crystal  space group  method  average volume per atom [Å^3/atom]
Nb3CrC2  Cm, monoclinic  PET-OMat-S (machine-learned potential)  13.3